Calculated properties

A sheet of Sn2SeTe (-1.2% biaxial strain in its plane) was studied in DFT (r2SCAN), where its ionization energy equals 4.01 eV.
A sheet of WMoS3Te was studied in DFT (PBEsol) (remark: doubtful), where its ionization energy equals 5.93 eV.
A freestanding sheet of ordered W0.5Mo0.5O3 (in-plane εxx = εyy = +1%) was studied in DFT (r2SCAN) (remark: doubtful), where its ionization energy equals 9.21 eV.
Within hybrid DFT (HSE06), a freestanding sheet of InSiTe3 (in-plane εxx = εyy = +3%) is found to have an ionization energy of 5.90 eV.